Calculated properties

Ca3Sc2TaN6 in C2/m was studied in r2SCAN meta-GGA, where its ε2 at 0.5 eV excluding the intraband (Drude) term equals 19, its ε2 at 0.75 eV excluding the intraband (Drude) term equals 11, its ε2 at 1 eV excluding the intraband (Drude) term equals 3.2, its ε2 at 1.25 eV excluding the intraband (Drude) term equals 1.6, its ε2 at 1.5 eV excluding the intraband (Drude) term equals 0.71 and its ε2 at 2 eV excluding the intraband (Drude) term equals 2.1.
Nb1 Ti1 in No. 129 was studied in r2SCAN meta-GGA, where its ε2 at 3 eV excluding the intraband (Drude) term equals 16 and its ε2 at 5 eV excluding the intraband (Drude) term equals 12.
Within r2SCAN meta-GGA, zinc-blende cobalt mononitride is found to have an ε2 at 3 eV excluding the intraband (Drude) term of 14 and an ε2 at 5 eV excluding the intraband (Drude) term of 4.2.
Within r2SCAN meta-GGA, Ta2 W1 in No. 164 is found to have an ε2 at 3 eV excluding the intraband (Drude) term of 18 and an ε2 at 5 eV excluding the intraband (Drude) term of 15.
As4 Ca1 La3 in No. 221 was studied in r²SCAN+rVV10, where its ε2 at 0.5 eV excluding the intraband (Drude) term equals 16, its ε2 at 0.75 eV excluding the intraband (Drude) term equals 7.1, its ε2 at 1 eV excluding the intraband (Drude) term equals 6.4, its ε2 at 1.25 eV excluding the intraband (Drude) term equals 7.2, its ε2 at 1.5 eV excluding the intraband (Drude) term equals 7.0 and its ε2 at 2 eV excluding the intraband (Drude) term equals 5.2.
Within r2SCAN meta-GGA, Au2 Ba3 In9 in No. 71 is found to have an ε2 at 0.5 eV excluding the intraband (Drude) term of 77, an ε2 at 0.75 eV excluding the intraband (Drude) term of 60, an ε2 at 1 eV excluding the intraband (Drude) term of 40, an ε2 at 1.25 eV excluding the intraband (Drude) term of 33, an ε2 at 1.5 eV excluding the intraband (Drude) term of 26 and an ε2 at 2 eV excluding the intraband (Drude) term of 24.
In1 Mg3 Zn8 in No. 156 was studied in r2SCAN meta-GGA, where its ε2 at 0.5 eV excluding the intraband (Drude) term equals 138, its ε2 at 0.75 eV excluding the intraband (Drude) term equals 134, its ε2 at 1 eV excluding the intraband (Drude) term equals 99, its ε2 at 1.25 eV excluding the intraband (Drude) term equals 65, its ε2 at 1.5 eV excluding the intraband (Drude) term equals 52 and its ε2 at 2 eV excluding the intraband (Drude) term equals 32.
Cr1 Nb2 Rh1 in No. 123 was studied in r2SCAN meta-GGA, where its ε2 at 0.5 eV excluding the intraband (Drude) term equals 54, its ε2 at 0.75 eV excluding the intraband (Drude) term equals 59, its ε2 at 1 eV excluding the intraband (Drude) term equals 48, its ε2 at 1.25 eV excluding the intraband (Drude) term equals 43, its ε2 at 1.5 eV excluding the intraband (Drude) term equals 41 and its ε2 at 2 eV excluding the intraband (Drude) term equals 35.